ordered Sr0.5Ca0.5O (No. 187) | DFT (PBEsol) | formation energy: -2.82 eV/atom
HfNbW2O8 (No. 47) | DFT (PBEsol) | mean distance from W to its 6 nearest neighbours: 2.015 Å
LiC (No. 71), V_Li⁰ center, 32-atom cell, Li-rich | MACE-MPA-0 (machine-learned potential) | formation energy: 2.16 eV
Mn2Al5 (P4/mbm), (100) surface, 8.8 Å film | DFT (PBE) | surface energy: 1.57 J/m2
TiVO4 (No. 113) | DFT (PBEsol) | lattice constant a: 4.561 Å | lattice constant c: 5.771 Å
BiRuO3 (No. 161) | DFT (PBE) | density of states within about 0.2 eV of the Fermi level: 0.696 states/eV per atom | shear modulus (Hill average): 51.84 GPa | Young's modulus (Hill average): 138.5 GPa | elastic constant C11: 264.6 GPa | elastic constant C12: 186.5 GPa | elastic constant C13: 97.18 GPa
AgInTe2(11-20) surface (No. 160), 4.7 Å film | DFT (PBE) | ionization energy: 5.39 eV
RuCo2NiSi8 (No. 8) | MACE-MPA-0 (machine-learned potential) | formation energy: -0.41 eV/atom
wolframite InTaO4 (P2/c), (001) surface, 7.8 Å film | DFT (PBEsol) | surface energy: 1.47 J/m2
anti-CdCl2-type Cs2O(11-20) surface, 6.2 Å film | optB88-vdW | calculated band gap: 0.72 eV; vs measured: Cs2O (R-3m): band gap 2.1 eV (n-type, approximate)
PbZnSSe(10-10) surface (No. 186), 3.4 Å film | HSE06@PBE | calculated smallest direct gap: 2.409 eV
Ni, thin (111)-oriented layer, about 10 Å thick, with Au for the outermost Ni | DFT (PBE) | net magnetic moment: 0.38 μB/atom